Computed values

AgNiSb2 in P-3m1, no. 164; DFT-r2SCAN; net spin moment 0.0 μB/atom
LaRu2Si2 in I4/mmm; DFT-r2SCAN; net spin moment 0.0 μB/atom
chalcopyrite magnesium silicon arsenide in I-42d, no. 122; DFT-r2SCAN; net spin moment 0.0 μB/atom
half-Heusler ZnNaAs; r2SCAN+rVV10; net spin moment 0.0 μB/atom
Ru2YSi2 in I4/mmm, no. 139; DFT-PBE; net spin moment 0.0 μB/atom
TaSiSb in P4/nmm; DFT-r2SCAN; net spin moment 0.0 μB/atom
CsSb4O6I in P6/mmm, no. 191; r2SCAN+rVV10; net spin moment 0.0 μB/atom
GaMg2B3 in P-3m1, no. 164; DFT-r2SCAN; net spin moment 0.0 μB/atom
Lu3SbS6 in R3; r2SCAN+rVV10; net spin moment 0.0 μB/atom
Ir4Th3Ba in Pmmn, no. 59; DFT-PBE; net spin moment 0.0 μB/atom
Be2PoTe in P3m1, no. 156; r2SCAN+rVV10; net spin moment 0.0 μB/atom
BaRbF3 in Pnma, no. 62; DFT-r2SCAN; net spin moment 0.0 μB/atom
Li2PtGa in F-43m; r2SCAN+rVV10; net spin moment 0.0 μB/atom
hafnium oxysulfide in P213, no. 198; DFT-r2SCAN; net spin moment 0.0 μB/atom
cubic zirconium oxysulfide; DFT-r2SCAN; net spin moment 0.0 μB/atom
Ir2BaGe2 in P21/c, no. 14; r2SCAN+rVV10; net spin moment 0.0 μB/atom